With GGA-PBE, we obtain for HfO₇TiY₂ (Cm) an atomic volume of 15.8 Å^3/atom. Calculations on Cd₃S₂Se₂Zn (Pm) (+2.4% (001) biaxial strain, out-of-plane dimension fixed) with GGA-PBEsol yield a conduction-band effective mass of 0.08 m₀. With vdW-DF, we obtain for MgO₃Ta (Pm3̄m) a ΔH_f of -2.55 eV/atom. Calculations on Ag₄Cr₃FeO₈ (R3̄m) with r2SCAN meta-GGA yield a net magnetization of 0.25 μB per atom. Calculations on CrS (P63/mmc) with HSE06 hybrid DFT (remark: not the ground state) yield a maximum spin magnetic moment on a single atom of 3.171 μ_B. Measurements on CrS (monoclinic, C2/c) find an ordered moment of 3.4 μB (for Cr, neutron diffraction). With GGA-PBE, we obtain for an atomically thin sheet of Mn₂SeTe a calculated E_g of 0.00 eV. With GGA-PBEsol, we obtain for AlGaPSb (R3m) (-2.25% biaxial strain parallel to (0001)) an E_strain of 10.55 meV per atom and a mean in-plane stress σ_∥ (positive = tensile) of -3.189 GPa. With GGA-PBEsol, we obtain for BCCuRu (Amm2) (in the CoCuBC lattice) an avg. NN distance r_NN of 1.841 Å and an average distance from the Ru site to its 7 nearest neighbors of 2.197 Å. With rVV10, we obtain for ZrS3 (P21/m) (-1% biaxial strain in the (001) plane) (remark: without LO-TO splitting) a highest optical phonon frequency at Γ of 498 cm⁻¹. In the lab, unstrained ZrS3 (P21/m) shows a highest zone-centre phonon of 527 cm⁻¹ (298 K, Ag mode, Raman). Calculations on GeS₂Sn (Pmc2₁) (in the PbGeS₂ lattice) with GGA-PBE yield a calculated E_g of 1.07 eV. Calculations on L12 Au₃Ni (at 2 GPa) with GGA-PBEsol yield a wavenumber of the lowest-lying optical phonon at the Brillouin zone centre (negative if imaginary) of 94.15 cm⁻¹. Calculations on Br₂O₅Ru₂Sr₃ (I4/mmm) with GGA-PBEsol yield a ΔH_f of -1.85 eV/atom. Calculations on As₂S₄Sn (Pnma) with GGA-PBE yield a ΔH_f of -0.21 eV/atom. With GGA-PBE, we obtain for OsSe₂ (Pnnm) a polycrystalline shear modulus in the Voigt-Reuss-Hill approximation of 84.41 GPa and an aggregate Young's modulus Y (VRH) of 208.1 GPa. Calculations on Ag₃Al₂Cu₃ (Pmm2) with AM05 yield a ΔH_f of -0.06 eV/atom. With GGA-PBE, we obtain for cubic NbO₃Sr (-1.5% axial strain along [110] at fixed cross-section) (remark: without LO-TO splitting) a highest optical phonon frequency at Γ of 612 cm⁻¹.